CdZrBr₆ in P3̄1c, no. 163; r²SCAN with spin–orbit coupling; spin splitting of the valence band 0.00 meV; spin-splitting parameter α of the valence band 0.00 eV Å; conduction-electron spin splitting 0.00 meV; conduction band spin splitting parameter α_c 0.00 eV Å
GaAlTe₃ in Cc, no. 9; r²SCAN with spin–orbit coupling; spin splitting of the valence band 9 meV; spin-splitting parameter α of the valence band 0.22 eV Å; conduction-electron spin splitting 15 meV